First-principles data

Crystal  Space group  Case  Theory  Remark  Result
tetragonal Cd3La4Ge  P4/mmm  -  r2SCAN meta-GGA  -  average DOS within approximately ±0.4 eV of the Fermi level 0.903 states/eV per atom
orthorhombic Rb2Cu2STe  Amm2  As-on-S substitution, substituted fraction x = 1/6  HSE06 hybrid DFT  -  lattice constant a 5.229 Å; unit-cell edge length b 5.308 Å; lattice parameter c 15.49 Å; average distance from the impurity site to the 2 nearest atoms 2.286 Å; relative change in mean atomic volume 0.925 %
monoclinic ordered In0.5Ga0.5S  Cm  two-dimensional (2D) nanosheet, layer number N = 1  DFT-LDA  doubtful  E_vac − E_CBM 3.80 eV
rhombohedral Ca4MgIn3  R-3m  Hg-on-In substitution (14-fold site), substituted fraction x = 1/12  r²SCAN+SOC  -  substitution energy E_sub -0.08 eV